monoclinic Ti4Sn (112) (#11)
functional: r2SCAN
work function Φ: 4.1 eV

Y2Mo2O7 (I41/a)
functional: r²SCAN+U
ΔE_f: -3.0 eV atom⁻¹

monoclinic ordered BeGe0.5Si0.5N2 (#7)
functional: r2SCAN
shear modulus G: 171 GPa
elastic modulus: 409 GPa

inverse perovskite rubidium auride oxide
functional: r2SCAN
ΔE_f: -0.8 eV atom⁻¹

monoclinic FeNi5 (001) (#12)
functional: r2SCAN
surface energy γ: 2.5 J/m2

hexagonal La2Mn3Cu9As7 (#174)
functional: r2SCAN
remark: the magnetic order is undecided
maximum local moment m_max: 4.13 μ_B
net magnetization: 0.17 T
absolute spin polarisation at the Fermi level: 21 %
FM stabilisation energy against the most favourable competing order: -101 meV per magnetic atom

triclinic CoTi5Se10 (#2)
functional: r2SCAN
K_0: 50 GPa

PbCrO(BO3) (Pnma)
functional: the RPA on the spins' coupling (on r²SCAN+U's orbitals)
remark: too small to rank the orders
energy of antiparallel relative to parallel spins in the random phase approximation: -2 meV per magnetic atom

tetragonal BaZnPF (100) (#129)
functional: r2SCAN
surface energy γ: 0.7 J/m2

CaMg3(CO3)4 (R32)
functional: r2SCAN
magnetization M: 0.0 μB/atom

orthorhombic Co2Si3 (011) (#54), ISPIN = 1
functional: r2SCAN
remark: perhaps lowered by a distortion
surface energy γ: 1.4 J/m2

tetragonal Fe5Ge (110) (#123)
functional: r2SCAN
surface energy γ: 1.7 J/m2

cubic silver tetracyanoborate (#215)
functional: G0W0 with the Bethe-Salpeter equation (from r²SCAN)
calculated optical gap E_opt from G_0W_0 plus the Bethe-Salpeter equation: 5.75 eV
lowest direct exciton energy (G0W0+BSE): 5.82 eV
calculated exciton binding energy E_b accounted for in the optical band gap: 1.94 eV

orthorhombic KLi2BO3 (#62)
functional: r2SCAN
ΔE_f: -2.3 eV atom⁻¹

tetragonal MnGaGe (100) (#129)
functional: r2SCAN
surface energy γ: 1.0 J/m2

Cr4SiSe8 (F-43m)
functional: r2SCAN
ΔE_f: -0.7 eV atom⁻¹